Simulation summary

Compound  Symmetry  System  Theory  Remark  Result
TaN(001)/a-Al2O3/TaN(001) stack with 4.8 extra O atoms per nm²  -  O atom (bonded to 3 Al at 1.75 to 1.84 Å; 2.8 Å from the defect's centre; 3.6 Å into the amorphous Al2O3 from the electrode's outer plane) at interstitial O (2.0 Å into the amorphous Al2O3 from the electrode's outer plane) in a stack  r2SCAN  one small model of the interface; the stack has a lower, rebuilt form; includes a wider rearrangement of the stack; atoms move off their sites  Bader charge on O in the ground state -1.71 e; electron gain Δn at the core-hole site (bands within ~1 eV of E_F) 0.00
α-cristobalite SiO2(101) with 4.9 single silanols per nm²  -  band of the O-H stretch of weakly hydrogen-bonded OH bonded to Si (the lower in wavenumber of 2 such; 3 modes per cell) at the reacting site before the step O-H* + Si(nPr)(OMe)3 → O-Si(OMe)3* + C3H8, 1.6 nm² cell  r2SCAN+rVV10  not checked against measurements  IR intensity per cell with the field normal to the surface 52 km/mol
amorphous InGaZnO4 with 6.9 OH per nm²  -  band of the O-H stretch of weakly hydrogen-bonded OH bonded to Ga (one mode per cell) at the reacting site before the step O-H* + TiCl4 → O-TiCl3* + HCl, 1.2 nm² cell  PBEsol  such values missed their lab check in r2SCAN+rVV10; one small patch, and a learned potential made the glass  band position (harmonic approximation) 3478 cm-1
gallium(III) antimonide (GaSb)  -  point defect Br_Sb, at the chemical-potential limit giving the lowest formation energy, Δμ(Br) = -1.26 eV, Δμ(Sb) = -0.42 eV (elemental references)  r2SCAN+rVV10 with HSE06 band edges  an unsure finite-size correction; not checked against measurements  formation energy in the +2 charge state with the Fermi level at the valence band maximum 1.10 eV; formation energy in the +1 charge state with the Fermi level at the valence band maximum 1.57 eV; defect formation energy at mid-gap 1.98 eV
Al  Fm-3m  Ir on Al's site  RPBE on r2SCAN geometries  not checked against measurements  solution energy of Ir relative to bulk Ir -1.82 eV
one N atom replacing one O atom in amorphous Ga-Zn oxide (Ga:Zn atomic ratio 1:2)  -  3-site mean, nearest neighbours of the replaced O: 2 Ga, 1 Zn  HSE06  a learned potential made the glass; not checked against measurements, and a related check on crystals missed; the RPA puts such levels lower in energy  (+1/-1) thermodynamic transition level below the conduction band edge 1.38 eV
gaseous RuH(PF3)3  -  name: hydridotris(trifluorophosphine)ruthenium  binary-encounter-Bethe (BEB) theory on G0W0 levels//ωB97X-D3(BJ)  not checked against measurements  total cross section for ionization by electron impact at 70 eV 22.9 Å²; total cross section for ionization by electron impact at 100 eV 23.9 Å²; total cross section for ionization by electron impact at 200 eV 21.2 Å²; total cross section for ionization by electron impact at 500 eV 13.6 Å²; total cross section for ionization by electron impact at 1000 eV 8.59 Å²
germanium(II) telluride (GeTe)  R3m  polar rhombohedral phase, uniaxial tensile stress along [2-1-13], lateral stresses relaxed  r2SCAN  -  true stress at 10% tensile strain 1.32 GPa; true stress at 11.2% tensile strain 1.33 GPa; true stress at 12.5% tensile strain 1.31 GPa; true stress at 15% tensile strain 1.26 GPa
(0001) face of hexagonal-phase La2O3 after hydroxylation, with OH at an areal density of 10.0 nm⁻²  -  Al atom (in C3H8AlO2; bonded to 2 O, and to 2 O of the surface) of the adsorbed product of the step O-AlMe(OiPr)* + H2O → O-Al(OH)(OiPr)* + CH4 (earlier: AlMe2(OiPr) monomer binds at O-H and loses Me as CH4), coverage 0.83 × 10¹⁴ cm⁻²  r2SCAN+rVV10  one of several forms of this termination; the surface is metastable, as it has a lower form; the product may have lower forms  Al-O bond length (min) 1.74 angstrom; longest Al–O bond 1.77 angstrom; min. Al-O bond length (to surface) 1.74 angstrom; length of the longest bond from aluminum to surface oxygen 1.78 angstrom; height relative to the topmost heavy atom of the surface before adsorption 0.8 angstrom
the reactant complex of the gas-phase addition MoO2Br2 + HCOOH → MoO(HCOO)(OH)Br2  -  singlet  ωB97X-D3(BJ)  -  interatomic distance R(H-O) for the bond cleaved during the reaction 0.99 angstrom; Mayer bond index of the H-O bond that the reaction cleaves 0.92; separation of the molybdenum and oxygen atoms between which the reaction forms a bond 2.46 angstrom; Mo–O Mayer BO (bond made in the reaction) 0.23; separation of the hydrogen and oxygen atoms between which the reaction forms a bond 1.79 angstrom; H–O Mayer BO (bond made in the reaction) 0.06
perfect crystal of hcp Ru  -  T = 0 K, uniaxial strain along the (30-31) normal, lateral lattice fixed and shear held at zero, smallest cell, slip excluded  PBEsol  not checked against measurements  highest normal stress reached in ideal tensile deformation 51.8 GPa
m-zirconium(IV) oxide  -  Hf_Zr-La_Zr pair, charge 0, spin 1/2, about C1 symmetry, nucleus: Zr with 7 O at 2.01 to 2.35 Å, 2.12 Å from the atom with the most spin  r2SCAN on HSE06 geometries  a lower, rearranged state exists; the isotropic part lacks core polarization; in a test radical the isotropic part was over 25% off the all-electron value  axial hyperfine parameter b of ⁹¹Zr (defined by A∥ = a + 2b) -1.04 MHz